formula  symmetry  system  method  remark  smallest-magnitude principal value of the ²⁷Al hyperfine tensor [MHz]  intermediate-magnitude principal value of the ²⁷Al hyperfine tensor [MHz]  aluminum-27 A-tensor principal value with the largest magnitude [MHz]
AlN  -  O(N)–O(N) complex, charge +1, spin 1/2, about Cs symmetry, nucleus: Al with 4 N at 1.88 to 1.90 Å, 3.12 Å from the atom with the most spin  HSE06  this charge is never the stable one; the isotropic part lacks core polarization  23.7  23.7  28.2
α-Al2O3  R-3c  C(O)–La(Al) complex, charge -1, spin 1/2, about C1 symmetry, nucleus: Al with 5 O at 1.88 to 2.06 Å and 1 C at 1.89 Å, 1.89 Å from the atom with the most spin  HSE06  the isotropic part lacks core polarization  -35.4  -40.8  -41.1